Simulation summary

At the r²SCAN on HSE06 geometries level, an arsenic substitutional on oxygen (AsO) in monoclinic zirconia (charge +2, spin 1/2, on the O site with 3 Zr at a mean 2.09 Å, about C1 symmetry, nucleus: Zr with 6 O at 2.05 to 2.21 Å and 1 As at 2.58 Å, 2.58 Å from the atom with the most spin) (remark: this charge is never the stable one; the isotropic part is numerically unsure by about 3 MHz; the isotropic part lacks core polarization; in a test radical the isotropic part was over 25% off the all-electron value) shows a ⁹¹Zr Fermi contact term A_iso of -6.60 MHz.